Calculated properties

r2SCAN predicts that BaSnO2 [No. 14] has a shear modulus μ of 25 GPa and a Young's modulus of elasticity of 66 GPa.

r2SCAN predicts that Ti2Sn8O5 [No. 4] has a shear modulus μ of 33 GPa and a Young's modulus of elasticity of 81 GPa.